First-principles data

Formula, Symmetry, System, Theory, Remark, "Distance from the Pd atom to its nearest neighbour, N (charge +1) [Å]", Displacement of the Pd atom from the lattice site (charge +1) [Å], "Distance from the Pd atom to its nearest neighbour, N (charge -1) [Å]", Displacement of the Pd atom from the lattice site (charge -1) [Å]
Al3YN4, Cm, "Pd-on-Al substitution (PdAl), ordered alloy, Wyckoff position 2a, coordinated by 4 N at an average distance of 1.95 Å", r2SCAN meta-GGA, this charge state isn't settled, 1.95, 0.21, 2.07, 0.03